DFT results

1. low-density non-crystalline InGaZnO4 (mass density 5.24 g/cm³), O atom (bonded to 1 In and 2 Ga; 2.85 Å from the defect) at an O vacancy holding one H (charge +1; as H on metal; the missing O was bonded to 2 Ga and 1 Zn; nearest metals Ga at 1.8 Å, Ga at 1.9 Å, Zn at 2.6 Å, Zn at 3.0 Å and Zn at 3.2 Å): HSE06 on r2SCAN geometries (remark: such values missed their lab check; a learned potential made the glass) quadrupole coupling C_Q of ¹⁷O 7.02 MHz